formula & case & theory & remark & result \\
\hline
a-InZnO (In:Zn = 1:3) & O atom (bonded to 2 In and 2 Zn; 2.19 Å from the defect) at an O vacancy (charge +2; the missing O was bonded to 1 In and 4 Zn; nearest metals Zn at 2.0 Å, Zn at 2.1 Å, Zn at 2.3 Å, In at 2.4 Å and Zn at 3.0 Å) & r2SCAN & such values missed their lab check; a learned potential made the glass; includes a lasting rearrangement of the glass & ¹⁷O quadrupolar coupling constant C_Q 1.42 MHz; quadrupolar asymmetry parameter ηQ 0.57 \\
non-crystalline In–Ga–Zn oxide with [In]:[Ga]:[Zn] = 1:1:4 & O atom (bonded to 4 Zn; 3.67 Å from the defect) at an O vacancy (charge +2; the missing O was bonded to 1 Ga and 2 Zn; nearest metals Zn at 2.1 Å, Zn at 2.3 Å, Ga at 2.9 Å, Zn at 3.1 Å and Zn at 3.2 Å) & r2SCAN & such values missed their lab check; a learned potential made the glass & ¹⁷O quadrupolar coupling constant C_Q -2.35 MHz; quadrupolar asymmetry parameter ηQ 0.19 \\
non-crystalline In–Ga–Zn oxide with [In]:[Ga]:[Zn] = 2:1:3 & O atom (bonded to 4 In and 1 Zn; to 3 In and 1 Zn without the defect; 3.55 Å from the defect) at an O vacancy (charge +2; the missing O was bonded to 2 In and 2 Zn; nearest metals In at 2.3 Å, In at 2.6 Å, Zn at 2.7 Å, Zn at 3.0 Å and Zn at 3.1 Å) & r2SCAN & such values missed their lab check; a learned potential made the glass & ¹⁷O quadrupolar coupling constant C_Q 1.74 MHz; quadrupolar asymmetry parameter ηQ 0.59 \\
amorphous Ga-Zn oxide (Ga:Zn = 5:1) & O atom (bonded to 2 Ga and 1 Zn; 2.83 Å from the defect) at interstitial H (charge -1; as H on metal; nearest metals Ga at 1.6 Å, Zn at 2.2 Å, Zn at 2.8 Å, Ga at 2.9 Å and Ga at 3.0 Å) & r2SCAN & such values missed their lab check; a learned potential made the glass; usually not the lowest form at this charge & ¹⁷O quadrupolar coupling constant C_Q 5.05 MHz; quadrupolar asymmetry parameter ηQ 0.43 \\
non-crystalline InGaZnO₄ formed by cooling at 3 kelvin per picosecond & O atom (bonded to 2 In and 1 Zn; to 2 In and 2 Zn without the defect; 1.69 Å from the defect) at an O vacancy (charge +2; the missing O was bonded to 2 In and 2 Zn; nearest metals Zn at 2.1 Å, In at 2.2 Å, In at 2.3 Å, Zn at 2.5 Å and Ga at 2.7 Å) & HSE06 on r2SCAN geometries & such values missed their lab check; a learned potential made the glass; includes a lasting rearrangement of the glass & ¹⁷O quadrupolar coupling constant C_Q 5.24 MHz \\
non-crystalline In–Ga–Zn oxide with [In]:[Ga]:[Zn] = 3:1:2 & O atom (bonded to 3 In and 1 Zn; 3.32 Å from the defect) at an O vacancy (charge +2; the missing O was bonded to 2 In, 1 Ga and 1 Zn; nearest metals In at 2.0 Å, Ga at 2.1 Å, In at 2.6 Å, Zn at 2.8 Å and Zn at 3.2 Å) & r2SCAN & such values missed their lab check; a learned potential made the glass; includes a lasting rearrangement of the glass & ¹⁷O quadrupolar coupling constant C_Q 2.49 MHz; quadrupolar asymmetry parameter ηQ 0.62 \\
a-InGaO (In:Ga = 3:1) & O atom (bonded to 2 Ga at 1.81 to 1.85 Å), defect-free, quenched sample 6 & r2SCAN & such values missed their lab check; a learned potential made the glass & ¹⁷O quadrupolar coupling constant C_Q -4.08 MHz; quadrupolar asymmetry parameter ηQ 0.82 \\
a-InGaO (In:Ga = 1:2) & O atom (bonded to 3 Ga; 2.95 Å from the defect) at an O vacancy (charge 0; the missing O was bonded to 1 In and 3 Ga; nearest metals Ga at 1.6 Å, Ga at 1.7 Å, Ga at 2.3 Å, In at 2.7 Å and Ga at 3.2 Å) & r2SCAN & such values missed their lab check; a learned potential made the glass & ¹⁷O quadrupolar coupling constant C_Q 5.59 MHz; quadrupolar asymmetry parameter ηQ 0.11 \\
a-GaZnO (Ga:Zn = 1:2) & O atom (bonded to 1 Ga and 3 Zn at 1.87 to 2.05 Å), defect-free, quenched sample 5 & HSE06 on r2SCAN geometries & such values missed their lab check; a learned potential made the glass & ¹⁷O quadrupolar coupling constant C_Q -3.30 MHz \\
non-crystalline In–Ga–Zn oxide with [In]:[Ga]:[Zn] = 3:2:1 & O atom (bonded to 3 In and 1 Ga; 2.82 Å from the defect) at interstitial H (charge -1; as H on metal; nearest metals Ga at 1.7 Å, Ga at 1.9 Å, Ga at 2.8 Å, Ga at 2.9 Å and In at 3.3 Å) & LAK on r2SCAN geometries & such values missed their lab check; a learned potential made the glass; usually not the lowest form at this charge & ¹⁷O quadrupolar coupling constant C_Q 2.73 MHz \\
non-crystalline In–Ga–Zn oxide with [In]:[Ga]:[Zn] = 10:1:1 & O atom (bonded to 3 In and 1 Zn at 1.97 to 2.34 Å), defect-free, quenched sample 6 & r2SCAN & such values missed their lab check; a learned potential made the glass; the sign means little, as η is near 1 & ¹⁷O quadrupolar coupling constant C_Q -1.74 MHz; quadrupolar asymmetry parameter ηQ 0.94 \\
non-crystalline In–Ga–Zn oxide with [In]:[Ga]:[Zn] = 2:1:2 & O atom (bonded to 1 In and 3 Zn at 1.91 to 2.32 Å), defect-free, quenched sample 7 & r2SCAN & such values missed their lab check; a learned potential made the glass & ¹⁷O quadrupolar coupling constant C_Q 1.02 MHz; quadrupolar asymmetry parameter ηQ 0.19 \\
a-InGaO (In:Ga = 1:1) & O atom (bonded to 3 In and 1 Ga; to 2 In and 1 Ga without the defect; 2.96 Å from the defect) at interstitial H (charge -1; as H on metal; nearest metals Ga at 1.8 Å, In at 1.9 Å, In at 3.0 Å, In at 3.6 Å and In at 3.7 Å) & HSE06 on r2SCAN geometries & such values missed their lab check; a learned potential made the glass; usually not the lowest form at this charge; includes a lasting rearrangement of the glass & ¹⁷O quadrupolar coupling constant C_Q 3.18 MHz \\
non-crystalline In–Ga–Zn oxide with [In]:[Ga]:[Zn] = 2:3:1 & O atom (bonded to 1 In and 2 Ga at 1.86 to 2.25 Å), defect-free, quenched sample 7 & HSE06 on r2SCAN geometries & such values missed their lab check; a learned potential made the glass; the sign means little, as η is near 1 & ¹⁷O quadrupolar coupling constant C_Q 4.50 MHz \\
amorphous In₂O₃ (a-In₂O₃) & O atom (bonded to 4 In; 3.90 Å from the defect) at an O vacancy holding one H (charge -1; as H on metal; the missing O was bonded to 3 In; nearest metals In at 1.7 Å, In at 1.9 Å, In at 2.2 Å, In at 3.3 Å and In at 3.7 Å) & HSE06 on r2SCAN geometries & such values missed their lab check; a learned potential made the glass; the structure isn't a minimum in HSE06; it may ionize in a larger cell; metals trap two of the electrons, and in HSE06 such forms are almost never as stable as charge +1 & ¹⁷O quadrupolar coupling constant C_Q 2.97 MHz \\
non-crystalline In–Ga–Zn oxide with [In]:[Ga]:[Zn] = 3:1:1 & O atom (bonded to 2 In, 1 Ga and 1 Zn; 3.55 Å from the defect) at an O vacancy (charge 0; the missing O was bonded to 3 In and 1 Zn; nearest metals In at 2.0 Å, In at 2.1 Å, Zn at 2.5 Å, In at 2.7 Å and Zn at 2.9 Å) & r2SCAN & such values missed their lab check; a learned potential made the glass; it may ionize in a larger cell; the sign means little, as η is near 1 & ¹⁷O quadrupolar coupling constant C_Q -2.09 MHz; quadrupolar asymmetry parameter ηQ 0.92 \\